{"compound": "Cd2Hg2SSe3", "space_group": "P3m1, no. 156", "system": "(11-20) surface, 10.7 Å film", "method": "r2SCAN", "E_vac − E_CBM [eV]": 4.56}
{"compound": "CsBi2F7", "system": "(100) film, about 7 Å thick (on the ordered crystal's own axes)", "method": "HSE06", "E_vac − E_CBM [eV]": 2.32}